Computed values

Within r2SCAN on HSE06 geometries, Pd on Si's site in β-Si3N4 in P63/m (charge 0, spin 1, about C1 symmetry, nucleus: N with 2 Si at 1.72 to 1.73 Å and 1 Pd at 1.98 Å, 1.98 Å from the atom with the most spin) (remark: the ground state is unsure; the sign means little, as η is near 1) is found to have a quadrupole coupling eQVzz/h of ¹⁴N of 3.13 MHz.
The complex formed by Mg incorporated on the B sublattice and a H interstitial in hexagonal BN (at the measured lattice, charge -1, spin 1/2, about Cs symmetry, nucleus: N with 3 B at 1.45 to 1.51 Å and 1 Mg at 2.25 Å, 1.51 Å from the atom with the most spin) was studied in DD-PBE0 on HSE06 geometries (remark: this charge is never the stable one; the sign means little, as η is near 1), where its quadrupole coupling eQVzz/h of ¹⁴N equals -0.55 MHz.
Within r2SCAN on HSE06 geometries, the complex formed by S incorporated on the N sublattice and an Al vacancy in wurtzite AlN (charge -1, spin 1/2, about C1 symmetry, nucleus: N with 4 Al at 1.88 to 1.90 Å, 2.89 Å from the atom with the most spin, the lower in isotropic coupling's size of 2 such) is found to have a quadrupole coupling eQVzz/h of ¹⁴N of -0.05 MHz and a net spin on the atom (in its Voronoi cell) of 0.034 electrons.
Zn on Ga's site next to Zn on Ga's site in wurtzite GaN in P63mc (charge 0, spin 1, about Cs symmetry, nucleus: N with 3 Ga at 1.92 to 1.94 Å and 1 Zn at 2.02 Å, 3.21 Å from the atom with the most spin, mean of 2 alike) was studied in HSE06 (remark: probably depends on the cell's size; the sign means little, as η is near 1), where its quadrupole coupling eQVzz/h of ¹⁴N equals 0.35 MHz and its field-gradient asymmetry η equals 0.99.
The complex formed by F incorporated on the O sublattice and a N antisite on the O site in sinoite (Si2N2O) (charge +1, spin 1/2, about Cs symmetry, nucleus: N with 3 Si at 1.72 to 1.73 Å, 2.76 Å from the atom with the most spin, mean of 2 alike) was studied in r2SCAN on HSE06 geometries, where its quadrupole coupling eQVzz/h of ¹⁴N equals -1.89 MHz and its net spin on the atom (in its Voronoi cell) equals 0.040 electrons.